mBEEF predicts that Vac_Cd^{×} (site 3 of 4) in ordered Mg0.2Cd0.8S0.6Se0.4 [P1] (supercell size: 30 atoms, reference: pure elements) (remark: doubtful: it includes the strain energy of another functional's geometry) has an E_f of 4.0 eV. AM05 predicts that Al_Ga in Mg5Ga2 [C2/c] (substituted fraction x = 1/8) (remark: doubtful: it includes the strain energy of another functional's geometry) has a substitutional energy of 0.6 eV. PBEsol gives NaTiAlTaO6 [R3] a density of 5.408 g/cc, a mean nearest-neighbour distance of 1.946 Å, a lattice parameter along the a axis of 5.269 Å, a c-axis length of 14.36 Å, an avg. distance from Al to its 3 NNs of 1.839 Å and an avg. distance from Ti to its 3 NNs of 1.943 Å. r2SCAN-L gives Cu_Co (site 3 of 4) in Ta2MoCo9 [P4/mmm] (substituted fraction x = 1/36) (remark: doubtful: it includes the strain energy of another functional's geometry) a substitutional energy of 0.5 eV. r2SCAN+D3(BJ) gives a 2D slab of TaWS3Te [Cm] (1 layer thick) a DOS within ~0.2 eV of EF of 0.509 states/eV per atom. PBEsol+D3(BJ) predicts that N_i^{×} in Cu8In3Sn [Cm] (36-atom host supercell) has a DOS within ~0.4 eV of EF of 0.264 states/eV per atom. LDA gives a neutral Sn interstitial in Zr5AlSn3 [P63/mcm] (36-atom cell, from the pure elements) (remark: doubtful: it includes the strain energy of another functional's geometry) an E_f of 2.5 eV. PET-OMat-S (machine-learned potential) gives PuSbTe [P4/nmm] a volume of 28 Å^3/atom. PBEsol gives a 2D slab of PtTe2 an EA of 4.0 eV. r2SCAN+rVV10 gives Vac_Ni^{×} (site 5 of 6) in ordered PtNi3Ge1.5Si2.5 [Pm] (supercell size: 32 atoms, reference: pure elements) an E_f of 1.7 eV. PBEsol gives S_O (3-fold site) in Zr3GeO8 [Fmm2] (substituted fraction x = 1/16) a substitutional energy of 4.8 eV. MACE-MPA-0 (machine-learned potential) gives Li_Pd in B2 MnPd (substituted fraction x = 1/16) a substitutional energy of 1.0 eV. PBEsol gives a neutral Pt vacancy (site 1 of 4) in Hf2Pt9Ga [P4/mmm] (24-atom cell) a DOS within ~0.4 eV of EF of 0.392 states/eV per atom. PET-MAD-S 1.6 (machine-learned potential) predicts that ordered Ta0.2Nb0.8 [I4/m] (remark: without LO-TO splitting) has a top zone-centre optical mode of 172 cm⁻¹. WC predicts that Al_Ge (site 1 of 5) in Ti4GaGe7 [C2] (substituted fraction x = 1/28) (remark: doubtful: it includes the strain energy of another functional's geometry) has a substitutional energy of 0.0 eV. HSE06 gives the (100) surface of YAgSe2 [P-421m] (9.9 Å film) an EA of 4.2 eV.